Compound & Space group & System & Theory & Remark & Result & experiment \\
\hline
CaZrO3 & P3m1 & neutral O interstitial, under +2% of biaxial strain in the (0001) plane (on the ordered crystal's own axes), 30-atom cell & GGA-PBE & - & calculated largest spacing between adjacent energy levels near the Fermi level 3.320 eV; calculated energy of the lowest unoccupied state relative to the highest occupied state 3.320 eV & - \\
tetragonal NaTaO3 & P4/mbm & - & LDA & - & average ε_∞ 5.375 & - \\
VOCl & Pmmn & sheet, 1 layer & r²SCAN+rVV10 & - & net magnetic moment μ 0.67 μB per atom & - \\
MoN & P63/mmc & (11-20) slab, film 4.2 angstroms in thickness & GGA-PBE & - & work function φ 4.13 eV & MoN (phase not stated): work function 5.33 eV (capacitor top electrode material) \\
BaAu5 & P6/mmm & Sr_Ba defect, substitution level 1/6 & GGA-PBEsol & - & substitution energy 0.01 eV & - \\
GeSi3C3Sn & P3m1 & Si_Sn (q = 0) defect, 32-atom cell, chemical potentials of the pure elements & LDA & doubtful: it includes the strain energy of another functional's geometry & energy of formation -1.66 eV & - \\
CoNiSe4 & P2/m & (110) slab, film 8.7 angstroms in thickness & GGA-PBEsol & - & E_surf 0.52 J/m2 & - \\
TiWGe2Si2 & C2 & (100) slab, film 4.2 angstroms in thickness & LDA & - & work function φ 4.87 eV & - \\
zinc-blende AlAs & F-43m & (110) surface, 8.0 Å film & GGA-PBEsol & - & ionization potential 5.40 eV & AlAs (F-43m): ionisation energy 6 eV \\
HfZrNbN3 & C2 & Ta_Zr defect, substitution level 1/5 & GGA-PBE & - & unit cell dimension a 5.504 angstrom; lattice constant b 9.644 angstrom; lattice constant c 3.185 angstrom; average of the 6 shortest interatomic distances from the doping site 2.233 angstrom; relative change in volume per atom -0.746 % & - \\
orthorhombic tridymite (SiO2) & C2221 & (110) slab, film 8.8 angstroms in thickness & PBE+D3(BJ) & doubtful: it includes the strain energy of another functional's geometry & E_surf 1.57 J/m2 & SiO2 (amorphous): mean surface energy 0.26 J/m² (siloxane (Si-O-Si) surface) \\
tetragonal rutile SnO2 & - & (001) slab, film 8.0 angstroms in thickness & HSE06@PBE & - & ionization potential 7.86 eV & SnO2 (P42/mnm): ionisation energy 7.9 eV (valence band maximum relative to vacuum) \\
PbNbO3 & Pm-3m & Ga substituting for Pb, 1 in 8 & GGA-PBEsol & doubtful & substitution energy -0.47 eV & - \\
BiSb5Se6Te3 & - & 2D slab & GGA-PBEsol & - & CBM depth below vacuum 4.87 eV & - \\
Ge2BiSbTe5 & Cm & (010) surface, 6.1 Å film & HSE06 & - & ionization potential 4.63 eV & - \\
HfZrS4 & P21/m & - & HSE06 & - & calculated direct band gap 1.745 eV & - \\
TiCrSb2 & - & (10-10) thin film, ≈14-Å-thick layer & r²SCAN & doubtful & calculated E_gap 0.00 eV & - \\
Sc5Al2N7 & C2/m & V_Sc (q = 0) defect (site 2 of 3), cell size N_atoms = 42 & GGA-PBEsol & doubtful & net spin magnetic moment per cell 0.437 μ_B; largest local spin magnetic moment μ_spin 0.056 μ_B & - \\
β-InSe & - & 2D slab, thickness of 2 layers & PBE+D3(BJ) & - & mean nearest-neighbour distance 2.663 angstrom; height difference Δz between the highest and lowest atoms 13.77 angstrom; mean spacing of neighbouring layers 8.386 angstrom & - \\
Hf4CN2 & I-4m2 & V_Hf (q = 0) defect (5-fold site), 35-atom cell, chemical potentials of the pure elements & GGA-PBE & - & energy of formation 4.21 eV & - \\
Ge3Si & P63mc & Si_Ge (q = 0) defect (next to 1 Ge and 3 Si), cell size N_atoms = 32 & LDA & - & average outward breathing displacement of the defect's nearest neighbours -0.031 angstrom; largest host-atom relaxation distance 0.038 angstrom & - \\
Ti4HgPbC2 & P-6m2 & (11-20) surface, 4.7 Å film & GGA-PBEsol & - & D(E) averaged from about 0.2 eV below to about 0.2 eV above E_F 0.738 states/eV per atom & - \\
O3-NaCoO2 & - & - & GGA-PBEsol & doubtful & static ε_r 11.0 & - \\
MgZn3S2Se2 & P3m1 & (11-20) slab, film 7.8 angstroms in thickness & GGA-PBEsol & - & ionization potential 5.97 eV & - \\